- LiCd2GaSe2S2 (space group Fmm2): r2SCAN hole effective mass m_h* harmonically averaged over directions 0.453 m0, modulus of rigidity (Hill average) 18.29 GPa, polycrystalline Young's modulus (Hill) 48.71 GPa, highest Γ-point phonon frequency of the simulation cell 334.9 cm-1, ν_VRH 0.331, longitudinal sound velocity v_l (polycrystalline) 4.035 km s⁻¹
- NiNbO4 (space group I41md): r2SCAN hole effective mass m_h* harmonically averaged over directions 3.714 m0, modulus of rigidity (Hill average) 89.25 GPa, polycrystalline Young's modulus (Hill) 232.1 GPa, elastic stiffness constant C11 364.0 GPa, elastic stiffness constant C12 25.49 GPa, elastic stiffness constant C13 151.8 GPa
- BaBi2O6 (space group P-31m): mBEEF (remark: doubtful) hole effective mass m_h* harmonically averaged over directions 4.943 m0
- AgHgSCl (space group Pmma): AM05 (remark: doubtful) hole effective mass m_h* harmonically averaged over directions 1.129 m0
- Pt8SeS7 (space group P1): HLE17 (remark: doubtful) hole effective mass m_h* harmonically averaged over directions 0.871 m0
- In4AlP3Sb2 (space group I-4m2): BEEF-vdW (remark: doubtful: the gap is so narrow that the bands may be inverted) hole effective mass m_h* harmonically averaged over directions 0.080 m0
- arsenic triselenide (space group P-3m1), sheet, 1 layer: rVV10 hole effective mass m_h* harmonically averaged over directions 0.555 m0
- SrB2C2 (space group I4/mcm): LAK hole effective mass m_h* harmonically averaged over directions 0.508 m0
- RbMgBi (space group P4/nmm): LDA (remark: doubtful: the gap is so narrow that the bands may be inverted) hole effective mass m_h* harmonically averaged over directions 0.391 m0
- CaBiSe2Br (space group C2/m): r2SCAN hole effective mass m_h* harmonically averaged over directions 1.775 m0
- MgCdHf2Ti2O10 (space group Cm): WC hole effective mass m_h* harmonically averaged over directions 4.393 m0
- MgCd2Cl6 (space group C2/m), sheet, 1 layer: LDA (remark: doubtful) hole effective mass m_h* harmonically averaged over directions 1.215 m0
- CdHg3Zn6S10 (space group Pm): PBEsol hole effective mass m_h* harmonically averaged over directions 0.333 m0, mixing energy relative to Hg2Zn3S5 and Cd2Zn3S5 in the R3m structure -0.217 meV per atom
- Mg2HgZnS4 (space group P3m1): PBEsol+D3(BJ) hole effective mass m_h* harmonically averaged over directions 0.434 m0
- CrClBr2 (space group C2/m): rev-vdW-DF2 hole effective mass m_h* harmonically averaged over directions 3.348 m0, maximum local spin moment 2.883 μB
- NaSr2Pb2B3N6 (space group Fmmm): HISS hole effective mass m_h* harmonically averaged over directions 0.501 m0, modulus of rigidity (Hill average) 44.09 GPa, polycrystalline Young's modulus (Hill) 112.5 GPa, ν_VRH 0.276, longitudinal sound velocity v_l (polycrystalline) 5.014 km s⁻¹, polycrystalline transverse sound velocity 2.788 km s⁻¹
- bismuth selenoiodide (space group P21/m), sheet, 1 layer: rVV10 hole effective mass m_h* harmonically averaged over directions 0.978 m0
- Y2VAsO8 (space group I-4m2): vdW-DF-cx hole effective mass m_h* harmonically averaged over directions 3.876 m0
- K3AgH4 (space group Imm2): EV93 (remark: doubtful) hole effective mass m_h* harmonically averaged over directions 1.763 m0
- Zr3S2Se4 (space group C2/m), sheet, 2 layers: r²SCAN+D3(BJ) hole effective mass m_h* harmonically averaged over directions 0.213 m0
- RbKGeF6 (space group P3m1): PBEsol (remark: doubtful) hole effective mass m_h* harmonically averaged over directions 7.606 m0, longitudinal sound velocity v_l (polycrystalline) 3.328 km s⁻¹, polycrystalline transverse sound velocity 1.791 km s⁻¹, Θ_D (elastic) 241.4 K
- CaOCl (space group C2/m): v2-sregTM (remark: doubtful) hole effective mass m_h* harmonically averaged over directions 2.771 m0
- C14N2H6SeS (space group P1): optB88-vdW (remark: doubtful) hole effective mass m_h* harmonically averaged over directions 0.529 m0
- calcium nitride fluoride (space group Fd-3m): N12 (remark: doubtful) hole effective mass m_h* harmonically averaged over directions 2.972 m0
- GaSeTe (space group P1): HSE06 hole effective mass m_h* harmonically averaged over directions 0.387 m0
- GeBi2S2Te2 (space group R3m): r2SCAN hole effective mass m_h* harmonically averaged over directions 0.819 m0
- Hg2MgCd5Te8 (space group Pm): HLE16 hole effective mass m_h* harmonically averaged over directions 0.270 m0
- HgSb2SeSCl2 (space group Cm): PBEsol (remark: doubtful) hole effective mass m_h* harmonically averaged over directions 0.313 m0
- Bi4Sb2Se4Te5 (space group Cm), sheet, 1 layer: r²SCAN+D3(BJ) hole effective mass m_h* harmonically averaged over directions 0.636 m0
- AsSeCl (space group P3m1), sheet, 1 layer: PBEsol+D3(BJ)+SOC hole effective mass m_h* harmonically averaged over directions 0.745 m0
- MgGa2Te4 (space group I-42m): r2SCAN (remark: doubtful) hole effective mass m_h* harmonically averaged over directions 0.312 m0
- InAl2B2As5 (space group Cm): r²SCAN+SOC hole effective mass m_h* harmonically averaged over directions 0.229 m0